DFT results

## ZrTaAlC [P-3m1, No. 164]
SCAN+rVV10 results
energy of formation: -0.63 eV/atom

## Au<sub>2</sub>CdSnS<sub>4</sub> [I-42m, No. 121]
HISS results
volume: 23.9 Å³/atom

## A15 V3Ga [Pm-3n], +1.5% biaxial strain in the (001) plane
PBEsol results
volume: 13.3 Å³/atom

## TiPtAl<sub>2</sub> [P4/mmm, No. 123], fixed TiNiAl<sub>2</sub> cell
r²SCAN results
density of states within about 0.2 eV of the Fermi level: 0.304 states/eV per atom
mean Fermi velocity: 4.550 10⁵ m/s
Drude plasma energy (mean over directions): 3.913 eV
Drude plasma energy (in the basal plane): 3.663 eV
Drude plasma energy (along c): 4.372 eV
resistivity times mean free path, ρλ (mean over directions): 18.16 10⁻¹⁶ Ω m²